{"compound": "cubic MoMn2Si", "space_group": "Fm-3m", "method": "DFT-PBEsol", "B0 [GPa]": 285}
{"compound": "Pt2S2SeTe", "space_group": "Cm", "system": "-1% uniaxial strain along [010]", "method": "PBE+D3(BJ)", "V/N [Å^3/atom]": 19.7}
{"compound": "monoclinic Pt8GeSi3", "space_group": "P2/m", "system": "+1% biaxial strain parallel to (001)", "method": "rSCAN", "density of states within about 0.4 eV of the Fermi energy [states/eV per atom]": 0.258}
{"compound": "orthorhombic lead carbonate (PbCO3)", "space_group": "Pnma", "method": "PBE0@PBE", "calculated minimum vertical band gap [eV]": 5.187, "measured": "band gap = 4.4 eV"}